Q: What does PBE with spin-orbit coupling, by independent particles and with the shift to HSE06's gap, at long wavelengths give for TlSe-type TlInS2 (gap: HSE06, wavelength: 589, thickness: 500)?
A: The independent-particle refractive index with SOC in the long-wavelength limit is 2.78 and the static birefringence Δn (IPA, with SOC) is 0.135.

Task: estimate the r²SCAN result for Li4Mn2(CN2)N2 [I4/mmm].
Answer: magnetic moment per atom 0.00 μB/atom

Q: What does r2SCAN+U+rVV10 give for VTcBr2Cl4 [C2, no. 5]?
A: The ΔE vs. competing phases is -23 meV atom⁻¹.

Task: estimate the r2SCAN+U result for Li4V3O7 [P1].
Answer: maximum local magnetic moment 1.43 μ_B, μ_0M_s 0.10 T and energy by which FM order is favored over the best competing order -27 meV per magnetic atom

Task: estimate the GW (G0W0 from r2SCAN) result for SrCaSn [Pnma, no. 62] (start: r²SCAN).
Answer: calculated energy gap 0.85 eV

Q: What does HSE give for GeCl [P-3m1, no. 164]?
A: The calculated energy gap is 1.15 eV.

Q: What does PBE0 give for BPO4 [Cc]?
A: The magnetic moment per atom is 0.00 μB/atom.

Task: estimate the GGA-PBE result for Fe2(PO4)F3 [Ima2, no. 46].
Answer: energy by which FM order is favored over the best competing order -118 meV per magnetic atom

Task: estimate the GGA-PBE result for Y7FeGe [Immm].
Answer: maximum local magnetic moment 1.31 μ_B, μ_0M_s 0.04 T, magnitude of the spin polarization at the Fermi level 6 % and energy by which FM order is favored over the best competing order 1 meV per magnetic atom

Task: estimate the r²SCAN result for Na2Mo3O9 [P4/mmm, no. 123].
Answer: volume 12.1 Å^3/atom

Q: What does r²SCAN give for Ba2PdTiO6 [Fm-3m, no. 225]?
A: The magnetic moment per atom is 0.00 μB/atom.

Task: estimate the r2SCAN linear response, mean field result for TiTc2O6 [P42/mnm].
Answer: mean-field Néel temperature T_N from linear-response theory 359 K